Computed values

Cu2HgPbS3Se [Cc] by PET-OMAD-S (machine-learned potential) → transverse speed of sound in a polycrystal 1.555 km/s, elastic Debye temperature 185.6 K